DFT results

formula & space group & method & real part of the relative permittivity at 633 nm & imaginary part of the dielectric constant at a wavelength of 633 nm \\
\hline
YPt₃Cu₂ & P6/mmm, #191 & r2SCAN & -5.0 & 26 \\
Sr2Mg6Au3 & P-62m & r2SCAN & -17 & 8.4 \\